1. hcp cobalt, substitutional hafnium: RPBE on-site magnetic moment of the solute -0.4 μ_B, change in total magnetic moment due to the defect -4.5 μ_B